Computed values

When a C atom (in C2H5Zn; bonded to 3 H and C) of reacted ZnEt2 (split into C2H5Zn (on Cu) and C2H5 (on Cu)) on bare Cu(111) (coverage 0.67 per nm²) is calculated with PBEsol ΔSCF on r2SCAN+rVV10 geometries (remark: not checked against measurements; other products may be lower), the C 1s CLS (reference: C bonded to 3 H and C in gas-phase Et2Zn, work function φ of the adsorbate-free surface added) is -1.17 eV.
When a C atom (in C5H5Co; bonded to H, 2 C and Co; one of 5 alike) of the adsorbed product of the step Co(C5H5)(CO)* → Co(C5H5)* + CO* (earlier: CoCp(CO)2 dissociates at its bond to CO) on pristine ruthenium (0001) substrate (adsorbed at a surface density of 0.99 × 10¹⁴ per cm²) is calculated with RPBE ΔSCF on r2SCAN+rVV10 geometries (remark: not checked against measurements; not fully relaxed in its magnetic state; may be in another magnetic state; the product may have lower forms), the core-level C 1s binding-energy shift (relative to C bonded to H, 2 C and Co in gaseous CoCp(CO)2, after adding the adsorbate-free surface's work function) is -1.72 eV.
When a C atom (in C16H41N4Nb; bonded to 3 H and C; one of 9 alike) of reacted Nb(NtBu)(NEt2)3 (turned into C16H41N4Nb (with H2 from the slab, on O)) on α-cristobalite SiO2(101) surface with 4.9 single silanol groups per nm² (adsorbed at a surface density of 0.61 × 10¹⁴ per cm²) is calculated with r2SCAN ΔSCF on r2SCAN+rVV10 geometries (remark: not checked against measurements; other products may be lower), the core-level C 1s binding-energy shift (relative to C bonded to 3 H and C in gaseous Nb(NtBu)(NEt2)3, 1.53 Å from its heavy neighbour) is 0.53 eV, the initial-state part of the C 1s shift (relative to C bonded to 3 H and C in gaseous Nb(NtBu)(NEt2)3, 1.53 Å from its heavy neighbour) is 1.01 eV and the final-state (screening) part of the C 1s shift (relative to C bonded to 3 H and C in gaseous Nb(NtBu)(NEt2)3, 1.53 Å from its heavy neighbour) is -0.48 eV.
We ran r2SCAN ΔSCF on r2SCAN+rVV10 geometries on a C atom (bonded to 3 H and C) of intact adsorbed EtOH on bare (110) face of GaAs (adsorbed at a surface density of 0.74 × 10¹⁴ per cm²) (remark: not checked against measurements) and found that its core-level C 1s binding-energy shift (relative to C bonded to 3 H and C in gaseous EtOH) is -0.30 eV, its initial-state part of the C 1s shift (relative to C bonded to 3 H and C in gaseous EtOH) is 1.16 eV and its final-state (screening) part of the C 1s shift (relative to C bonded to 3 H and C in gaseous EtOH) is -1.46 eV.
When a C atom (in C3H5O2; bonded to 2 H and 2 C) of reacted EtCOOH (split into C3H5O2 (on Hf) and H (on O)) on hydroxylated monoclinic HfO2(-111) surface (2.3 terminal OH/nm², 2.3 bridging OH/nm²) (adsorbed at a surface density of 0.76 × 10¹⁴ per cm²) is calculated with HSE06 ΔSCF on r2SCAN+rVV10 geometries (remark: not checked against measurements; other products may be lower), the core-level C 1s binding-energy shift (relative to C bonded to 2 H and 2 C in gaseous EtCOOH) is -0.82 eV.
When a C atom (in C3H5O; bonded to 3 H and C) of reacted EtCOOH (split into C3H5O (on Co and Si) and OH (on Si)) on bare CoSi2(111), ending in a Si-Co-Si trilayer (coverage 0.91 per nm²) is calculated with PBEsol ΔSCF on r2SCAN+rVV10 geometries (remark: not checked against measurements; other products may be lower), the C 1s binding energy shift relative to C bonded to 3 H and C in gas-phase propionic acid, after adding the work function of the adsorbate-free surface is -1.31 eV.
When a C atom (in C13H17HfO; bonded to 3 C and Hf) of the adsorbed product of the step O-H* + Hf(MeCp)2Me(OMe) → O-Hf(MeCp)2(OMe)* + CH4 on hydroxylated α-Al2O3(0001) (15.3 bridging OH/nm²) (adsorbed at a surface density of 0.73 × 10¹⁴ per cm²) is calculated with HSE06 ΔSCF on r2SCAN+rVV10 geometries (remark: not checked against measurements; the product may have lower forms), the core-level C 1s binding-energy shift (relative to C bonded to 3 C and Hf in gaseous Hf(MeCp)2Me(OMe)) is -1.43 eV.
We ran RPBE ΔSCF on r2SCAN+rVV10 geometries on a C atom (bonded to 2 O and C, and to Si of the surface) of intact adsorbed EtCOOH on clean NiSi(010) (Pnma setting, b the shortest axis) (adsorbed at a surface density of 0.89 × 10¹⁴ per cm²) (remark: not checked against measurements; the thin slab distorts; the surface is metastable, as it has a lower form; at best metastable, as a reacted form is lower; a bond of the surface opens) and found that its C 1s binding energy shift relative to C bonded to 2 O and C in gas-phase propionic acid, after adding the work function of the adsorbate-free surface is -3.50 eV.
We ran PBEsol ΔSCF on r2SCAN+rVV10 geometries on a C atom (in C2H6N; bonded to 3 H and N; C-N 1.44 Å) of the adsorbed product of the step Hf(NMe2)4 → Hf(NMe2)3* + NMe2* on bare (10-10) face of AlN (adsorbed at a surface density of 1.08 × 10¹⁴ per cm²) (remark: not checked against measurements; the product may have lower forms) and found that its C 1s XPS chemical shift vs. C bonded to 3 H and one N in gaseous tetrakis(dimethylamido)hafnium is -0.56 eV.
We ran r2SCAN ΔSCF on r2SCAN+rVV10 geometries on a C atom (bonded to 3 H and C; C-C 1.51 Å) of intact adsorbed AlEt3 on clean Si(100)-p(2×2) surface with asymmetric dimers (adsorbed at a surface density of 0.85 × 10¹⁴ per cm²) (remark: not checked against measurements; at best metastable, as a reacted form is lower) and found that its carbon 1s core-electron binding energy shift (ΔCEBE) relative to the C site bonded to 3 H and one C in gaseous Al(C2H5)3 is -1.06 eV, its initial-state part of the C 1s shift (relative to C bonded to 3 H and C in gaseous AlEt3) is 1.30 eV and its final-state (screening) part of the C 1s shift (relative to C bonded to 3 H and C in gaseous AlEt3) is -2.36 eV.
We ran PBEsol ΔSCF on r2SCAN+rVV10 geometries on a C atom (in CH3O2S; bonded to 3 H and S) of reacted MeSO3H (split into CH3O2S (on W) and OH (on W)) on pristine tungsten (110) substrate (adsorbed at a surface density of 0.88 × 10¹⁴ per cm²) (remark: not checked against measurements; other products may be lower) and found that its core-level C 1s binding-energy shift (relative to C bonded to 3 H and S in gaseous MeSO3H, after adding the adsorbate-free surface's work function) is -2.03 eV.
We ran r2SCAN ΔSCF on r2SCAN+rVV10 geometries on a C atom (bonded to 3 H and N; one of 2 alike) of intact adsorbed HNMe2 on clean (0001) surface of β-Si3N4 (adsorbed at a surface density of 0.67 × 10¹⁴ per cm²) (remark: not checked against measurements; the surface is metastable, as it has a lower form) and found that its core-level C 1s binding-energy shift (relative to C bonded to 3 H and N in gaseous HNMe2) is 0.31 eV, its initial-state part of the C 1s shift (relative to C bonded to 3 H and N in gaseous HNMe2) is 1.66 eV and its final-state (screening) part of the C 1s shift (relative to C bonded to 3 H and N in gaseous HNMe2) is -1.35 eV.